DFT results

slab model of the monoclinic Hf0.5Zr0.5O2 (-111) surface (P21/c, free-standing, 5 cation layers), alternating planes of hafnium and zirconium, uptake of 1 NH3 per 44 Å² cell on each face by r2SCAN+rVV10 (remark: not checked against measurements) → mean bond length of O bound to 4 cations (at the surface) 2.19 Å, mean Bader charge of O bound to 4 cations (at the surface) -1.36 e
freestanding HfO2 membrane with (001) faces and 6 cation layers, derived from the tetragonal P42/nmc polymorph, orientation given for a 3.6 × 3.6 × 5.2 Å bulk cell, excess oxygen bound as peroxide, 2 O per 25 Å² cell on each surface by r2SCAN+rVV10 (remark: not checked against measurements; it may have no barrier to the lower form; only metastable) → mean bond length of O bound to 4 cations (at the face with the lower vacuum level) 2.21 Å, mean Bader charge of O bound to 4 cations (at the face with the lower vacuum level) -1.30 e, mean bond length of peroxide O bound to 2 cations (at the face with the lower vacuum level) 2.27 Å, mean Bader charge of peroxide O bound to 2 cations (at the face with the lower vacuum level) -0.68 e